| compound | space group | functional | remark | heat of formation [eV atom⁻¹] |
|---|---|---|---|---|
| tetragonal Ag2 La1 Si2 | #139 | DFT-HSE06 | doubtful: it includes the strain energy of another functional's geometry | -0.50 |
| monoclinic Ba4 In1 P4 Tl3 | #8 | optPBE-vdW | - | -0.73 |
| tetragonal Cu1 In4 Ni1 | #123 | LAK | - | -0.10 |
| rhombohedral C1 Cu1 N1 Te1 | #160 | DFT-PBEsol | - | 0.38 |
| tetragonal Ag1 Mg4 Sc1 | #123 | r2SCAN+rVV10 | - | -0.09 |
| monoclinic Al1 As1 B3 Sb3 | #6 | DFT-HSE06 | - | 0.27 |
| hexagonal Ca1 Ge2 Si2 | #194 | MS0 | doubtful: it includes the strain energy of another functional's geometry | 0.04 |
| hexagonal Ba1 O3 Pd1 | #186 | OFR2 | - | -1.63 |